Simulation summary

Task: estimate the DFT (PBEsol) result for a neutral La vacancy (V_{La}) in TaLa6O12 (R-3, no. 148) (vs. pure elements, 38 atoms/cell).
Answer: ΔEf 13.61 eV

Q: What does mBEEF give for a (100)-oriented surface of SnHgTl2Te4 (I-42m, no. 121) (16.8 Å slab)?
A: The VBM depth below vacuum is 5.62 eV.

Task: estimate the r2SCAN+rVV10 result for CoLa3 (Pnma, no. 62).
Answer: average volume per atom 28.9 Å^3/atom

Task: estimate the PET-MAD-S 1.6 (machine-learned potential) result for ScAuSnS2Se (Cmcm).
Answer: bulk modulus 49 GPa